We ran r2SCAN+SOC on a neutral H interstitial in Sc5Sn3 in P63/mcm (32-atom cell) and found that its density of states N(E) averaged over approximately E<sub>F</sub> ± 0.4 eV is 0.643 states/eV per atom.